Within SevenNet-l3i5 (machine-learned potential), Ge₂Si₂C (No. 44) (remark: doubtful: it relaxed to a cell whose proportions differ from the given one's by over 8%) is found to have a formation energy of 0.30 eV/atom. HfZrIr₆Ge₈ (No. 8) was studied in DFT-r2SCAN, where its formation energy equals -0.41 eV/atom. NaAg₃S₂ (No. 227) was studied in MACE-MPA-0 (machine-learned potential), where its formation energy equals -0.36 eV/atom. Within optB88-vdW, Cr₂₃C₆ (No. 225) (remark: doubtful: it includes the strain energy of another functional's geometry) is found to have a formation energy of -0.10 eV/atom. In the lab, it shows a formation enthalpy of -341 kJ/mol (298.15 K, oxygen-saturated carbide, third-law CO equilibrium).